Computed values

Li₃LaAs₂ in P-3m1 | G0W0@r²SCAN (with r²SCAN's spin-orbit coupling added) | theoretical smallest direct gap from G0W0 with spin-orbit coupling 1.43 eV | theoretical Eg,dir − Eg (G0W0+SOC) 0.61 eV
Li₂HgSiTe₄ in I-4 | G0W0@r²SCAN (with r²SCAN's spin-orbit coupling added) | theoretical smallest direct gap from G0W0 with spin-orbit coupling 2.59 eV | theoretical Eg,dir − Eg (G0W0+SOC) 0.07 eV